Simulation summary

DFT-r2SCAN run on an O vacancy with added H near the interface of HfO2 on Si(001), 2.7 Å into the amorphous HfO2 from interface 1, the upper (001) face of Si against HfO2 (remark: one site in one model; a nearby site is lower; a lower state of another sort isn't counted; a lower structure may be missing; the passivant doesn't stay bonded at the defect; includes a wider rearrangement of the stack; its depth differs with its charge; not checked against measurements) finished: hydrogen binding energy relative to the interstitial 6.9 Å inside amorphous HfO2, with the Fermi level at the silicon valence band maximum (positive if bound) = -0.15 eV